DFT results

tetragonal Pd5In2Sb [I4/mmm, no. 139]
functional: r2SCAN
number of electrons in occupied 5s states per Sb atom: 1.6
occupied Sb 5s band center relative to the Fermi level: -9.82 eV
number of electrons in occupied 5p states per Sb atom: 3.2
occupied Sb 5p band center relative to the Fermi level: -4.24 eV

monoclinic KPb2NpO6 [C2/m, no. 12]
functional: r2SCAN
number of electrons in occupied 6d states per Np atom: 1.7
Np 6d-band center vs. VBM (occupied states): -3.61 eV
number of electrons in occupied 5f states per Np atom: 3.5
Np 5f-band center vs. VBM (occupied states): -2.06 eV
number of electrons in occupied 2p states per O atom: 4.6
O 2p-band center vs. VBM (occupied states): -2.13 eV

cubic WGa4 [Im-3m, no. 229]
functional: r2SCAN
number of electrons in occupied 5d states per W atom: 5.4
occupied W 5d band center relative to the Fermi level: -1.87 eV
number of electrons in occupied 4s states per Ga atom: 1.1
occupied Ga 4s band center relative to the Fermi level: -5.66 eV
number of electrons in occupied 4p states per Ga atom: 1.8
occupied Ga 4p band center relative to the Fermi level: -2.76 eV

tetragonal ordered Ta0.5Nb0.5Ir [P4/mmm, no. 123]
functional: r2SCAN
number of electrons in occupied 5d states per Ta atom: 3.9
occupied Ta 5d band center relative to the Fermi level: -2.85 eV
number of electrons in occupied 4d states per Nb atom: 4.2
occupied Nb 4d band center relative to the Fermi level: -2.81 eV
number of electrons in occupied 5d states per Ir atom: 7.9
occupied Ir 5d band center relative to the Fermi level: -3.31 eV